Calculated properties

α-tin(II) sulfide, (100)-plane biaxial strain: +1%; DFT-PBEsol (remark: doubtful: it relaxed to a cell whose proportions differ from the given one's by over 8%); strain energy: 1.075 meV/atom; average in-plane stress (tensile positive): 0.872 GPa
Mg6SSe2Te3 (space group Pm), -1.2% biaxial strain in the (100) plane; DFT (r2SCAN); strain energy: 1.756 meV/atom; average in-plane stress (tensile positive): -0.809 GPa